| crystal | symmetry | case | functional | DOS near EF (about ±0.4 eV) [states/eV per atom] |
|---|---|---|---|---|
| Ru7Ir5 | P3m1 | Ni substituting for Ru (site 3 of 7), 4.76% Ni | r2SCAN+SOC | 0.877 |
| Zr6CuGa2 | No. 157 | Cd incorporated on the Ga sublattice, 1/12 substitution | optPBE-vdW | 1.160 |
| fluorite-type PtSn2 | No. 225 | Pd incorporated on the Sn sublattice, 1/16 substitution | hybrid DFT (HSE06) | 0.298 |
| Sr2Rh2GeSi | No. 99 | Ca incorporated on the Sr sublattice (next to 4 Rh and 4 Si), 1/8 substitution | hybrid DFT (HSE06) | 0.407 |